Compound, System, Method, Remark, Result
α-cristobalite SiO2 (101) with a trimethylsiloxy grafting density of 2.4 nm⁻² and a surface OH density of 2.4 nm⁻², "N atom (in a molecule with no bond to the surface; bonded to 2 H and C; accepting an H bond from O, donating 2 H bonds to O) of intact adsorbed (3-aminopropyl)triethoxysilane, adsorbate coverage of 0.61 per nm²", PBEsol ΔSCF on r²SCAN+rVV10 geometries, not checked against measurements; one of several forms of this termination, core-level N 1s binding-energy shift (relative to N bonded to 2 H and C in gaseous APTES) -0.69 eV
adsorbate-free β-Si3N4(0001), "N atom (in C6H18N3Si; bonded to 2 C and Si) of reacted SiH(NMe2)3 (split into C6H18N3Si (on N and Si) and H (on N)), adsorbate coverage of 0.67 per nm²", HSE06 ΔSCF on r²SCAN+rVV10 geometries, "not checked against measurements; the surface is metastable, as it has a lower form; other products may be lower", ΔBE(N 1s) vs. N bonded to 2 C and Si in SiH(NMe2)3(g) 0.09 eV